Computed values

When an In atom (neighbours O at 2.06, 2.09, 2.12 and 2.22 Å; H at 1.82 Å; nearest metal In at 3.20 Å; 1.82 Å from the defect) at an O vacancy holding two H (charge 0; as one H on metal and a hydroxyl; the missing O was bonded to 3 In; nearest metals In at 2.0 Å, In at 2.1 Å, In at 2.3 Å, Zn at 3.0 Å and Zn at 3.2 Å) in amorphous form of InGaZnO₄ is calculated with LAK ΔSCF on r²SCAN geometries (remark: not checked against measurements; a learned potential made the glass; it may ionize in a larger cell; includes a lasting rearrangement of the glass), the core-electron binding energy shift ΔCEBE of In 3d from the In mean in the defect-free film is -0.14 eV.